amorphous Al85Si15 oxynitride with 50% N | r²SCAN+rVV10 (remark: a learned potential made the glass; this method failed its lab check; its conductivities tend to be low) | Allen-Feldman thermal conductivity (600 K) 1.85 W/(m K)
amorphous SnO2–SiO2–ZnO (52 mol% SnO2, 26 mol% SiO2, 22 mol% ZnO) | r²SCAN+rVV10 (remark: a learned potential made the glass; this method failed its lab check; its conductivities tend to be low) | Allen-Feldman thermal conductivity (100 K) 0.389 W/(m K) | Allen-Feldman thermal conductivity (150 K) 0.506 W/(m K) | Allen-Feldman thermal conductivity (200 K) 0.583 W/(m K) | Allen-Feldman thermal conductivity (250 K) 0.636 W/(m K) | Allen-Feldman thermal conductivity (400 K) 0.721 W/(m K) | Allen-Feldman thermal conductivity (500 K) 0.747 W/(m K)
amorphous In2O3–ZnO–MgO–Ga2O3 (40.3 mol% In2O3, 28.8 mol% ZnO, 27.3 mol% MgO, 3.6 mol% Ga2O3) | r²SCAN+rVV10 (remark: a learned potential made the glass; this method failed its lab check; its conductivities tend to be low) | Allen-Feldman thermal conductivity (600 K) 0.891 W/(m K)
amorphous Ta2O5–SiO2–HfO2–Al2O3 (40 mol% Ta2O5, 26.7 mol% SiO2, 25.2 mol% HfO2, 8.1 mol% Al2O3) | r²SCAN+rVV10 (remark: a learned potential made the glass; this method failed its lab check; its conductivities tend to be low) | Allen-Feldman thermal conductivity (100 K) 0.333 W/(m K) | Allen-Feldman thermal conductivity (150 K) 0.446 W/(m K) | Allen-Feldman thermal conductivity (200 K) 0.529 W/(m K) | Allen-Feldman thermal conductivity (250 K) 0.592 W/(m K) | Allen-Feldman thermal conductivity (400 K) 0.705 W/(m K) | Allen-Feldman thermal conductivity (500 K) 0.744 W/(m K)
amorphous Si87Al13 oxynitride with 22% N | r²SCAN+rVV10 (remark: a learned potential made the glass; this method failed its lab check; its conductivities tend to be low) | Allen-Feldman thermal conductivity (600 K) 1.23 W/(m K)
amorphous Ge44Se32Sb24 | r²SCAN+rVV10 (remark: a learned potential made the glass; this method failed its lab check; its conductivities tend to be low) | Allen-Feldman thermal conductivity (600 K) 0.195 W/(m K)
amorphous Bi2O3–PbO–Al2O3 (41.4 mol% Bi2O3, 43.8 mol% PbO, 14.8 mol% Al2O3) | r²SCAN+rVV10 (remark: a learned potential made the glass; this method failed its lab check; its conductivities tend to be low) | Allen-Feldman thermal conductivity (600 K) 0.476 W/(m K)
amorphous SiO2–GeO2–CaO (57 mol% SiO2, 29 mol% GeO2, 14 mol% CaO) | r²SCAN+rVV10 (remark: a learned potential made the glass; this method failed its lab check; its conductivities tend to be low) | Allen-Feldman thermal conductivity (600 K) 0.843 W/(m K)
amorphous Sn38Zn34Ga28 oxide | r²SCAN+rVV10 (remark: a learned potential made the glass; this method failed its lab check; its conductivities tend to be low) | Allen-Feldman thermal conductivity (600 K) 0.941 W/(m K)
amorphous In59Ga22Al19 oxide | r²SCAN+rVV10 (remark: a learned potential made the glass; this method failed its lab check; its conductivities tend to be low) | Allen-Feldman thermal conductivity (600 K) 0.855 W/(m K)
amorphous B47N46C7 (3.114 g/cc) | r²SCAN+rVV10 (remark: a learned potential made the glass; the glass is under strong stress; this method failed its lab check; its conductivities tend to be low) | Allen-Feldman thermal conductivity (600 K) 3.49 W/(m K)
amorphous Sb22Ge8S70 | r²SCAN+rVV10 (remark: a learned potential made the glass; this method failed its lab check; its conductivities tend to be low) | Allen-Feldman thermal conductivity (600 K) 0.177 W/(m K)
amorphous HfO2–Al2O3–La2O3 (76.5 mol% HfO2, 16.7 mol% Al2O3, 6.8 mol% La2O3) | r²SCAN+rVV10 (remark: a learned potential made the glass; this method failed its lab check; its conductivities tend to be low) | Allen-Feldman thermal conductivity (100 K) 0.379 W/(m K) | Allen-Feldman thermal conductivity (150 K) 0.534 W/(m K) | Allen-Feldman thermal conductivity (200 K) 0.656 W/(m K) | Allen-Feldman thermal conductivity (250 K) 0.747 W/(m K) | Allen-Feldman thermal conductivity (400 K) 0.897 W/(m K) | Allen-Feldman thermal conductivity (500 K) 0.944 W/(m K)
amorphous Al2O3–BaO–SiO2–SrO (37 mol% Al2O3, 34.2 mol% BaO, 21.9 mol% SiO2, 6.8 mol% SrO) | r²SCAN+rVV10 (remark: a learned potential made the glass; this method failed its lab check; its conductivities tend to be low) | Allen-Feldman thermal conductivity (600 K) 0.807 W/(m K)
amorphous In2O3–MgO–SiO2 (38.9 mol% In2O3, 33.3 mol% MgO, 27.8 mol% SiO2) | r²SCAN+rVV10 (remark: a learned potential made the glass; this method failed its lab check; its conductivities tend to be low) | Allen-Feldman thermal conductivity (600 K) 0.841 W/(m K)
amorphous Hf90Al10 oxide | r²SCAN+rVV10 (remark: a learned potential made the glass; this method failed its lab check; its conductivities tend to be low) | Allen-Feldman thermal conductivity (600 K) 1.00 W/(m K)
amorphous Se62As18Ge14Ga6 | r²SCAN+rVV10 (remark: a learned potential made the glass; this method failed its lab check; its conductivities tend to be low) | Allen-Feldman thermal conductivity (100 K) 0.139 W/(m K) | Allen-Feldman thermal conductivity (150 K) 0.150 W/(m K) | Allen-Feldman thermal conductivity (200 K) 0.154 W/(m K) | Allen-Feldman thermal conductivity (250 K) 0.157 W/(m K) | Allen-Feldman thermal conductivity (400 K) 0.159 W/(m K) | Allen-Feldman thermal conductivity (500 K) 0.160 W/(m K)
amorphous Zn48Sn35Ga17 oxide | r²SCAN+rVV10 (remark: a learned potential made the glass; this method failed its lab check; its conductivities tend to be low) | Allen-Feldman thermal conductivity (600 K) 0.903 W/(m K)
amorphous Zr70Si30 oxide | r²SCAN+rVV10 (remark: a learned potential made the glass; this method failed its lab check; its conductivities tend to be low) | Allen-Feldman thermal conductivity (100 K) 0.434 W/(m K) | Allen-Feldman thermal conductivity (150 K) 0.607 W/(m K) | Allen-Feldman thermal conductivity (200 K) 0.730 W/(m K) | Allen-Feldman thermal conductivity (250 K) 0.817 W/(m K) | Allen-Feldman thermal conductivity (400 K) 0.960 W/(m K) | Allen-Feldman thermal conductivity (500 K) 1.01 W/(m K)
amorphous ZrO2-HfO2 (41 mol% HfO2, balance ZrO2) | r²SCAN+rVV10 (remark: a learned potential made the glass; this method failed its lab check; its conductivities tend to be low) | Allen-Feldman thermal conductivity (100 K) 0.447 W/(m K) | Allen-Feldman thermal conductivity (150 K) 0.636 W/(m K) | Allen-Feldman thermal conductivity (200 K) 0.776 W/(m K) | Allen-Feldman thermal conductivity (250 K) 0.875 W/(m K) | Allen-Feldman thermal conductivity (400 K) 1.03 W/(m K) | Allen-Feldman thermal conductivity (500 K) 1.08 W/(m K)
amorphous Se68Ge21Te11 | r²SCAN+rVV10 (remark: a learned potential made the glass; this method failed its lab check; its conductivities tend to be low) | Allen-Feldman thermal conductivity (600 K) 0.136 W/(m K)
amorphous Sb32Si7Te61 | r²SCAN+rVV10 (remark: a learned potential made the glass; this method failed its lab check; its conductivities tend to be low) | Allen-Feldman thermal conductivity (600 K) 0.148 W/(m K)
amorphous Te44Se32Ge24 | r²SCAN+rVV10 (remark: a learned potential made the glass; this method failed its lab check; its conductivities tend to be low) | Allen-Feldman thermal conductivity (600 K) 0.129 W/(m K)
amorphous Hf0.56Si0.27Al0.17O1.75N0.11 | r²SCAN+rVV10 (remark: a learned potential made the glass; this method failed its lab check; its conductivities tend to be low) | Allen-Feldman thermal conductivity (100 K) 0.347 W/(m K) | Allen-Feldman thermal conductivity (150 K) 0.485 W/(m K) | Allen-Feldman thermal conductivity (200 K) 0.592 W/(m K) | Allen-Feldman thermal conductivity (250 K) 0.672 W/(m K) | Allen-Feldman thermal conductivity (400 K) 0.811 W/(m K) | Allen-Feldman thermal conductivity (500 K) 0.857 W/(m K)